the aqueous cleavage of the Ga-N bond of GaCl2(H2O)-NHGa(OH)2(H2O) (a cluster model of GaN) by F⁻, 3 further explicit waters, etchant at 1 mol/L, a path on which the metal first binds the new group by LC-ωPBE-D3(BJ)/SMD//B3LYP-D4 (remark: this method missed its lab check; the change with temperature is unreliable; the metal has fewer neighbors than in many solids, so may react far more easily than its film; the metal may hold too few waters; ωB97M-V's barriers on metals are below measured ones; forms with a further bridge, which can be much lower, were left out) -> log10(k_Eyring/s⁻¹) per bond at 80 °C with 1 mol/L etchant 2.1
initially unpassivated, dimerized silicon (100) in the buckled p(2×2) structure, after adsorbing 1.7 nitrogen atoms per nm², 1.18 nm² slab cell by r2SCAN+rVV10 (remark: a rebuilt layer, which a real surface needn't reach) -> mean Bader charge before modification of surface Si bonded to 1 N of the added atoms -0.16 e, mean Bader charge of surface Si bonded to 1 added N, after modification 0.71 e, initial mean bond distance to back-bonded Si neighbours, intact bonds, for surface Si that takes up 1 added N 2.354 Å, average length of the unbroken Si–Si back bonds after surface modification, for surface Si atoms with 1 added N attached 2.367 Å
amorphous In-Zn oxide (In:Zn = 1:1), O atom (bonded to 3 In and 1 Zn; 2.05 Å from the defect) at interstitial H (charge +1; as a hydroxyl; nearest metals In at 2.6 Å, In at 2.7 Å, In at 2.7 Å, In at 2.8 Å and In at 2.9 Å) by r2SCAN meta-GGA (remark: such values missed their lab check; a learned potential made the glass) -> ¹⁷O quadrupolar coupling constant C_Q -2.71 MHz, quadrupolar asymmetry 0.17
titanium monocarbide (space group Fm3̄m), Re_Ti, rich limits from the elemental reference phases or the onset of spontaneous vacancy formation, neglecting secondary compound phases by optB86b-vdW on r2SCAN geometries (remark: not checked against measurements) -> dissolution energy of Re from bulk Re (Ti-rich) 0.79 eV, dissolution energy of Re from bulk Re (C-rich) -0.07 eV